Simulation summary

Crystal  Space group  System  Theory  Remark  Result
gallium sulfide GaS  P-6m2  temperature: 600 K  r2SCAN+rVV10  -  phonon thermal conductivity (κph) 12 W/(m·K); isotopically pure lattice thermal conductivity 13 W/(m·K); lattice thermal conductivity κL for 100 nm grains 7.3 W/(m·K); phonon thermal diffusivity Dph 6.5 mm²/s; volumetric specific heat at constant volume 1.87 MJ/(m³ K); heat-capacity-weighted anharmonic linewidth-to-frequency ratio in percent 1.2
MgCoPdO4  Imma  at 600 K  r2SCAN+U  -  phonon thermal conductivity (κph) 11 W/(m·K); isotopically pure lattice thermal conductivity 11 W/(m·K); lattice thermal conductivity κL for 100 nm grains 6.6 W/(m·K); phonon thermal diffusivity Dph 3.1 mm²/s; volumetric specific heat at constant volume 3.46 MJ/(m³ K); heat-capacity-weighted anharmonic linewidth-to-frequency ratio in percent 2.2
yttrium tin telluride Y4SnTe4  C2/m  temperature: 600 K  r2SCAN+rVV10  metallic, and in good metals electrons carry most of the heat; the lattice part leaves out scattering by electrons, so may be too high  phonon thermal conductivity (κph) 2.3 W/(m·K); isotopically pure lattice thermal conductivity 2.3 W/(m·K); lattice thermal conductivity κL for 100 nm grains 1.7 W/(m·K); phonon thermal diffusivity Dph 1.8 mm²/s; volumetric specific heat at constant volume 1.26 MJ/(m³ K); heat-capacity-weighted anharmonic linewidth-to-frequency ratio in percent 1.8
CoGeRuO6  P-31c  temperature: 600 K  r2SCAN+U  metallic, and in good metals electrons carry most of the heat; the lattice part leaves out scattering by electrons, so may be too high  phonon thermal conductivity (κph) 4.1 W/(m·K); isotopically pure lattice thermal conductivity 4.1 W/(m·K); lattice thermal conductivity κL for 100 nm grains 3.2 W/(m·K); phonon thermal diffusivity Dph 1.1 mm²/s; volumetric specific heat at constant volume 3.73 MJ/(m³ K); heat-capacity-weighted anharmonic linewidth-to-frequency ratio in percent 4.0
barium yttrium iron oxide Ba2YFe3O8  P4/mmm  temperature: 300 K  r2SCAN+U  -  a-axis lattice thermal conductivity 5.6 W/(m·K); LTC along the b-axis 5.6 W/(m·K); lattice part of the thermal conductivity along c 2.4 W/(m·K)
calcium bismuth oxide CaBiO3  R3  temperature: 600 K  r²SCAN  -  a-axis lattice thermal conductivity 2.2 W/(m·K); LTC along the b-axis 2.2 W/(m·K); lattice part of the thermal conductivity along c 1.8 W/(m·K)
MgTe  R3m  at 300 K  r2SCAN+rVV10  -  a-axis lattice thermal conductivity 11 W/(m·K); LTC along the b-axis 11 W/(m·K); lattice part of the thermal conductivity along c 12 W/(m·K)
Ca6Sn2Ge  P-62m  at 300 K  r²SCAN  -  phonon thermal conductivity (κph) 1.4 W/(m·K); isotopically pure lattice thermal conductivity 1.4 W/(m·K); lattice thermal conductivity κL for 100 nm grains 1.1 W/(m·K); phonon thermal diffusivity Dph 1.0 mm²/s; volumetric specific heat at constant volume 1.30 MJ/(m³ K); heat-capacity-weighted anharmonic linewidth-to-frequency ratio in percent 2.5
BaGe2O5  Cmce  at 600 K  r²SCAN  -  a-axis lattice thermal conductivity 3.5 W/(m·K); LTC along the b-axis 2.7 W/(m·K); lattice part of the thermal conductivity along c 1.4 W/(m·K)
SrTiGeO5  P21/c  at 300 K  r²SCAN  -  phonon thermal conductivity (κph) 4.0 W/(m·K); isotopically pure lattice thermal conductivity 4.0 W/(m·K); lattice thermal conductivity κL for 100 nm grains 3.2 W/(m·K); phonon thermal diffusivity Dph 1.6 mm²/s; volumetric specific heat at constant volume 2.44 MJ/(m³ K); heat-capacity-weighted anharmonic linewidth-to-frequency ratio in percent 2.6
manganese niobium oxide MnNbO3  P-1  temperature: 600 K  r2SCAN+U  -  phonon thermal conductivity (κph) 3.5 W/(m·K); isotopically pure lattice thermal conductivity 3.5 W/(m·K); lattice thermal conductivity κL for 100 nm grains 2.8 W/(m·K); phonon thermal diffusivity Dph 1.0 mm²/s; volumetric specific heat at constant volume 3.30 MJ/(m³ K); heat-capacity-weighted anharmonic linewidth-to-frequency ratio in percent 5.4
strontium aluminum ruthenium oxide Sr4AlRuO8  Cmmm  temperature: 300 K  r²SCAN  -  phonon thermal conductivity (κph) 7.0 W/(m·K); isotopically pure lattice thermal conductivity 7.0 W/(m·K); lattice thermal conductivity κL for 100 nm grains 4.7 W/(m·K); phonon thermal diffusivity Dph 2.8 mm²/s; volumetric specific heat at constant volume 2.53 MJ/(m³ K); heat-capacity-weighted anharmonic linewidth-to-frequency ratio in percent 2.0
NiMnIn2O6  P21/c  at 300 K  r2SCAN+U  -  a-axis lattice thermal conductivity 3.2 W/(m·K); LTC along the b-axis 4.1 W/(m·K); lattice part of the thermal conductivity along c 3.0 W/(m·K)
Sr3Mg2Cu2P4  P-3m1  at 300 K  r²SCAN  -  phonon thermal conductivity (κph) 4.2 W/(m·K); isotopically pure lattice thermal conductivity 4.2 W/(m·K); lattice thermal conductivity κL for 100 nm grains 3.1 W/(m·K); phonon thermal diffusivity Dph 2.4 mm²/s; volumetric specific heat at constant volume 1.76 MJ/(m³ K); heat-capacity-weighted anharmonic linewidth-to-frequency ratio in percent 1.6
CuTi2O2(PO4)2  P2_1/c  temperature: 300 K  r²SCAN  -  a-axis lattice thermal conductivity 3.6 W/(m·K); LTC along the b-axis 4.0 W/(m·K); lattice part of the thermal conductivity along c 3.1 W/(m·K)
zinc cobalt oxide ZnCoO3  C2/c  temperature: 300 K  r2SCAN+U  -  a-axis lattice thermal conductivity 7.4 W/(m·K); LTC along the b-axis 12 W/(m·K); lattice part of the thermal conductivity along c 14 W/(m·K)